Calculated properties

Task: estimate the HSEsol result for monoclinic In$_3$Al$_2$LaTe$_6$ (Cm, #8).
Answer: calculated E$_g$ 0.0 eV

Q: What does B3PW91 give for cubic BiAgCaSr (F$\bar{4}$3m, #216) (lattice parameters set to SrCaAgSb values) (remark: doubtful)?
A: The calculated E$_g$ is 0.5 eV.

Task: estimate the LDA result for cubic SnRhTa (F$\bar{4}$3m, #216).
Answer: calculated E$_g$ 1.1 eV

Experiment gives Al2O3 (hR10, R-3c) a band gap of 8.7 eV (ceramic, >99% purity).
Q: What does evGW@r2SCAN give for monoclinic alumina (Al$_2$O$_3$) (C2/m, #12)?
A: The calculated E$_g$ is 8.2 eV.

Task: estimate the vdW-DF3-opt2 result for ZrTaSn (P4/nmm).
Answer: calculated E$_g$ 0.0 eV

Task: estimate the LDA (VWN) result for Rh3Al (Pm-3m).
Answer: calculated E$_g$ 0.0 eV

Task: estimate the AM05 result for trigonal Cd$_3$MgS$_3$Se (P3m1, #156) (+2.4% equibiaxial strain in (0001)).
Answer: calculated E$_g$ 1.1 eV

Q: What does HSE06 give for monoclinic Sc$_2$Na$_2$S$_3$Te (C2, #5)?
A: The calculated E$_g$ is 3.4 eV.

When BeSe (F-43m) is measured, the band gap is 4.0 eV.
Q: What does HISS give for tetragonal beryllium selenide (BeSe) (P4/nmm, #129)?
A: The calculated E$_g$ is 3.9 eV.

Task: estimate the HSE06 result for dreyerite (bismuth vanadate).
Answer: calculated E$_g$ 3.7 eV

Task: estimate the LDA result for trigonal RhLiNa$_2$H$_6$ (P$\bar{3}$m1, #164).
Answer: calculated E$_g$ 2.6 eV

Task: estimate the LDA+SOC result for hexagonal MgBaPH (P6$_3$mc, #186).
Answer: calculated E$_g$ 1.1 eV